DFT results

## Sc4AlInN6 in #65
MACE-MPA-0 (machine-learned potential) results
volume: 11 Å³ per atom

## TiNiSi2 in #31, (1 0 0) facet, 9.5 Å slab
DFT (PBEsol) results
work function: 4.4 eV

## TiTaSi4 in #38, neutral titanium-on-tantalum antisite defect, 30-atom cell, chemical potentials of the pure elements
PET-MAD-S 1.6 (machine-learned potential) results
formation energy: -0.7 eV

## Ba3EuO4 in #221
DFT (PBE) results
theoretical band gap: 0.0 eV